formula; symmetry; system; theory; remark; result
the reaction C2H5* + O* → C2H4* + OH* on Ru(10-11); -; -; optB88-vdW//rev-vdW-DF2; "the same calculation in rev-vdW-DF2 missed its lab check; a lower path, on which other bonds change too, may exist"; E_TS − E_IS, with the reactants adsorbed separately as the initial state 1.25 eV
a free-standing (100) film of 6 cation layers cut from monoclinic (P21/c) HfO2; -; with 1 × (O replaced by 2 Cl) on each face per 27 Å² cell; r2SCAN+rVV10; not checked against measurements; "in-plane surface stress τ in the direction of the 5.18 Å cell vector (positive in tension) 0.40 N/m; transverse surface stress (90° to the 5.18 Å cell axis, tensile > 0) -1.51 N/m; magnitude of the shear component of the surface stress along the 5.18 Å axis 0.59 N/m"
imidazole adsorbed on Si(100)-(2×1), with one Cl on each dimer atom; -; coverage 0.85 per nm², intact; r2SCAN+rVV10; a bond of the surface opens; "deformation energy of the substrate 2.64 eV; ΔE_def of the adsorbate 0.12 eV; interaction energy of the strained adsorbate and surface in the distortion/interaction analysis -3.27 eV; change in nonlocal dispersion energy on adsorption -0.43 eV"
substitutional F impurity at a lattice site 2.1 Å beneath the (111) surface of Cu; -; -; RPBE on rescaled rev-vdW-DF2 geometries; the same calculation in rev-vdW-DF2 missed its lab check on pure metals; "substitution energy ΔE_sub (F source: HF gas minus 0.5 H2, Cu sink: solid Cu) 1.96 eV; energy change on moving the impurity to this site from an equivalent site 4.1 Å below the surface -0.09 eV"
Ir(111) surface with a 1/4 ML (2×2) oxygen overlayer in fcc hollow sites; -; "surface Ir atom (bonded to 9 Ir, and to N of the adsorbate; 1.0 Å below the adsorbate-free surface's top heavy atom; one of 2 alike) beside intact adsorbed Zr(NMe2)4, at a coverage of 0.98/nm²"; r2SCAN on r2SCAN+rVV10 geometries; -; "ground-state partial charge on Ir from Bader analysis 0.16 e; final-state Bader charge of Ir, including the core-hole charge -0.01 e"
SiFI2* → SiI2* + F* on the Si-terminated tetragonal WSi2(112) surface; -; -; harmonic transition-state theory on RPBE//rev-vdW-DF2; the surface itself rearranges; "log10 of the forward rate constant in s⁻¹ at 200 °C 3.9; log10 of the forward rate constant in s⁻¹ at 300 °C 5.4; log10 of the forward rate constant in s⁻¹ at 400 °C 6.5"
α-cristobalite SiO2(101) surface with 2.4 OSi(CH3)3 and 2.4 OH groups per nm²; -; "C atom (in CO2; bonded to 2 O, and to C of the surface) of reacted CO2 (turned into C2H3O2 (with CH3 from the slab, on Si)), at a coverage of 0.61/nm²"; HSE06 ΔSCF on r2SCAN+rVV10 geometries; "its lab check passed, but had no case like this; one of several forms of this termination; other products may be lower; less sure, as electrons probably drifted into a level that the hole pulls down"; C 1s XPS binding energy referred to the vacuum level of the surface before adsorption and calibrated to a single measured peak 294.34 eV
N on O's site in amorphous In-Ga-Zn oxide (In:Ga:Zn = 4:1:1); -; at an O site originally bonded to In at 2.11 Å, In at 2.11 Å, In at 2.11 Å, Fermi level at the conduction band minimum, against ½N2 and ½O2; hybrid DFT (HSE06); "a learned potential made the glass; not checked against measurements, and a related check on crystals missed; a single hole may be bound too weakly; one site in one model; may include the glass's own relaxation"; charged-state formation energy (q = 0) 4.74 eV
SiCl3OCH(CH3)2 on the Si-terminated (111) surface of C54-phase TiSi2; -; -; rev-vdW-DF2; -; "zero-point energy change on adsorption (ΔZPE) 0.01 eV; q_Bader(ads) -0.08 e; adsorbate-induced work function change, one adsorbate per 1.36 nm² 0.13 eV; top harmonic vibrational frequency of the adsorbed species 3018 cm⁻¹"
gas-phase ion-pair formation e⁻ + SiMe(OH) → Si(OH)⁺ + CH3⁻ + e⁻; -; -; PBE0-D3(BJ)//ωB97X-D3(BJ); not checked against measurements; 0 K thermochemical limit for the reaction 9.92 eV
cubic Ta; Im-3m; self-supporting film (orientation (111), thickness 0.48 nm), 5-atomic-layer-thick film; RPBE on rescaled r2SCAN geometries; functionals differ widely on its moments; density of states at the Fermi level 1.21 states/(eV atom)
reaction Cu(dmap)2* → Cu(CH3N(CH3)CH2C(CH3)O)(dmap)* + H* on Al-terminated θ-CuAl2(001) precovered with 1.1 dmap per nm²; -; 1.83 nm² cell, dmap: 1-dimethylamino-2-propoxide; harmonic transition-state theory on r2SCAN+rVV10//rev-vdW-DF2; "the same calculation in rev-vdW-DF2 missed its lab check on clean surfaces' barriers; the surface itself rearranges; may be too fast, as any rise to the separated fragments isn't counted"; "log10 of the forward rate constant in s⁻¹ at 200 °C -1.4; log10 of the forward rate constant in s⁻¹ at 300 °C 1.2; log10 of the forward rate constant in s⁻¹ at 400 °C 3.0; log10 of the probability of reaction per impinging gas molecule at 300 °C, provided the layer does not block it 0.0"
monoclinic ZrO2; -; V_O, O site surrounded by 3 Zr atoms averaging 2.09 Å away, m_tot(q = +2) = 0 μB, m_tot(q = +1) = 1 μB; HISS; "the host also self-traps holes; such values missed their lab check"; "vertical PL energy, valence band hole captured by the defect at q = +1 3.05 eV; vertical photoionization energy for hole emission from charge state +2 5.49 eV"
gas-phase ion-pair formation e⁻ + SiEt2Cl → SiEtCl⁻ + C2H5⁺ + e⁻; -; -; B2GP-PLYP-D3(BJ)//ωB97X-D3(BJ); not checked against measurements; 0 K thermochemical limit for the reaction 9.46 eV
polar Pca2₁ phase of Hf0.5Zr0.5O2 with 3.12 cat.% Ba and compensating vacancies on 1.56% of O sites; -; one Zr16Hf15BaO63 quasi-random supercell as a single-domain (111) film, equibiaxial strain of +3%, Voigt axes set with 1 on the long axis and 3 on the polarization vector counted from the fluorite structure; DFT (PBEsol); "not checked against measurements; functionals disagree widely"; d33,eff of a clamped film along the film normal -0.53 pm/V
zinc-blende GaAs; F-43m; vacancy of As, charge 0, spin 1/2, about Cs symmetry, nucleus: Ga with 4 As at 2.45 to 2.46 Å, 4.13 Å from the atom with the most spin; hybrid DFT (HSE06); "this charge is never the stable one; the isotropic part lacks core polarization"; "⁶⁹Ga principal hyperfine coupling constant (smallest in magnitude) 107 MHz; gallium-69 hyperfine parameter along the principal axis of second-strongest coupling 109 MHz; principal value of A(⁶⁹Ga) with the greatest magnitude 124 MHz"